Calculated properties

## CaAlSi (P63/mmc)
linear response in r2SCAN results
λ: 0.66

## ZrNb2 (I4/mmm)
linear response in PBEsol results
λ: 1.39

## Mg3Ga (Pm-3m)
linear response in PBEsol results
λ: 0.47

## Rb2Nb4O5F2 (I4/mmm)
linear response in PBEsol results
λ: 0.20

## RhHg2 (Fm-3m)
linear response in PBEsol results
λ: 0.23

## C15 CaAl2 (Fd-3m)
linear response in r2SCAN results
λ: 0.34

## antiperovskite Sc3InB
linear response in PBEsol results
λ: 0.69

## NaBa2O (Cmme)
linear response in PBEsol results
λ: 0.14

## Sc2N (R-3m)
linear response in PBEsol results
λ: 0.31

## RuRhAs2 (Pmn21)
linear response in PBEsol results
λ: 0.49

## A15 Nb3Sn (Pm-3n)
linear response in PBEsol results
λ: 2.69
experiment: electron–phonon coupling constant 1.7 (A15)

## NbRu2Zn (Fm-3m)
linear response in PBEsol results
λ: 0.47